Calculated properties

Q: What does PBE0-D3(BJ)//ωB97X-D3(BJ) give for the gas-phase ion-pair formation e⁻ + PdMe2(PMe3) → PdMe2⁻ + PMe3⁺ + e⁻ (remark: not checked against measurements)?
A: The thermodynamic threshold energy at 0 K is 8.24 eV.

Q: What does ωB97M-V/SMD//B3LYP-D4 give for the aqueous oxidation of the Si-H bond of SiH2(GeH3)-H (a SiGe cluster model) by H2O2 with HCl (3 more explicit waters, c(etchant) = 1 mol/L, etchant preassembled, oxidation in one step) (remark: this method missed its lab check; the change with temperature is unreliable; probably too high, as this functional overestimates saddles with a long O-O bond)?
A: The largest free energy barrier at 80 °C measured from the reactants or any preceding minimum is 151.6 kJ mol⁻¹ and the per-bond log10 TST rate (rate in s⁻¹) for 1 M preassociated etchant at T = 80 °C is -9.6.

Q: What does RPBE give for the H_i–V_W center in 2H-WS2 (P6_3/mmc, no. 194) (2H polytype, at the measured lattice, charge -2, Cs symmetry, local vibrational mode: the highest of 3, mainly a stretch of S-H)?
A: The vibrational frequency in the harmonic approximation is 2488 cm-1.

Task: estimate the hybrid DFT (HSE06) result for the Si_Al–Ge_Al center in alpha-Al2O3 (charge -1, spin 1/2, about C3 symmetry, nucleus: O with 4 Al at 1.87 to 1.99 Å, 2.81 Å from the atom with the most spin, mean of 3 alike) (remark: this charge is never the stable one).
Answer: atomic p spin population ρ_p (PAW sphere) 0.025 electrons

Task: estimate the optB88-vdW//rev-vdW-DF2 result for N2H4 adsorbed on the MeCp-precovered Ir(211) surface (1.6 MeCp/nm²) (1.82 nm² surface supercell) (remark: the same calculation in rev-vdW-DF2 missed its lab check on clean surfaces).
Answer: energy of adsorption (negative = exothermic) -1.59 eV

Q: What does DFT (r2SCAN) give for an O atom (bonded to 3 In and 1 Zn; 3.94 Å from the defect) at an O vacancy holding one H (charge -1; as H on metal; the missing O was bonded to 1 In and 2 Zn; nearest metals Zn at 1.7 Å, Zn at 1.9 Å, In at 2.1 Å, Zn at 3.3 Å and Zn at 3.5 Å) in amorphous indium zinc oxide with an atomic In:Zn ratio of 1:1 (remark: such values missed their lab check; a learned potential made the glass; it may ionize in a larger cell; metals trap two of the electrons, and in HSE06 such forms are almost never as stable as charge +1)?
A: The ¹⁷O C_Q is 1.40 MHz and the asymmetry parameter of the nuclear quadrupole interaction is 0.84.

Q: What does RPBE//r²SCAN+rVV10 give for the reaction OH* → O* + H* (ligand's decomposition on a metal; following H2O → OH* + H) on bare Cu(111) (0.88 nm² cell) (remark: not checked against measurements)?
A: The E_act is 1.64 eV and the activation energy of the reverse reaction is 0.94 eV.

Q: What does DFT (r2SCAN) give for N vacancy close to the GaN(0001)/HfO2 interface (GaN side of interface 2, the N-face (000-1) of GaN facing HfO2, 3.5 Å in, 4 Ga neighbours) (remark: one site in one model; a metastable level in HSE06; the same calculation in HSE06 missed its lab check)?
A: The E_t − E_v (+3/+2), GaN is 0.26 eV and the E_t − E_v (+2/+1), GaN is 0.19 eV.

Q: What does LDA on rescaled PBEsol geometries give for the cobalt impurity atom on the (111) facet of Pt (Fm-3m, no. 225) (unreconstructed stepped (332) slab, type-B close-packed step edge with a triangular microfacet, terraces 12.8 Å across, 8.3 Å of step per Co impurity, with Co on an outermost-layer Pt site at the centre of the terrace taken as zero) (remark: not checked against measurements)?
A: The site energy E_site of an impurity substituting for a host Pt atom in the step-edge row is -0.08 eV, the E_site (solute replacing top-layer Pt at the step foot) is 0.04 eV, the site energy of the solute adsorbed at the step, with a bulk reservoir for the extra platinum atom is 0.36 eV and the site energy as a terrace adatom (extra Pt atom referenced to the bulk) is 1.14 eV.

Task: estimate the r²SCAN+rVV10 result for the band of the symmetric Si-C stretch of CH3 bonded to Si (mixed with the symmetric Si-O stretch of O bonded to two Si; one mode per cell) at the reacting site before the step O-SiMe3* + MgCp2 → O-Mg(C5H5)* + Si(C5H5)Me3 (earlier: SiMe3(NMe2) binds at O-H and loses NMe2 as HNMe2) on α-cristobalite SiO2(101) surface with 4.9 single silanol groups per nm² (1.6 nm² supercell) (remark: less sure, as it couples to atoms that were held).
Answer: assigned motion's contribution to the vibrational band 72 %

Q: What does DFT (r2SCAN) give for F on O's site next to Si on Hf's site in HfSiO4 (I41/amd) (in its lowest form at each charge) (remark: not checked against measurements)?
A: The relaxation volume in charge state 0 is 2.1 Å3.

Task: estimate the DFT (r2SCAN) result for an extra La atom in hydrogenated amorphous silicon carbonitride (SiCN:H) with 21% H (mean over cells' lowest sites) (remark: not checked against measurements; the glass is a bond-switching model; the guest binds to a flaw of the glass in some cells).
Answer: charge-state transition level (0/+1) referenced to the VBM 2.20 eV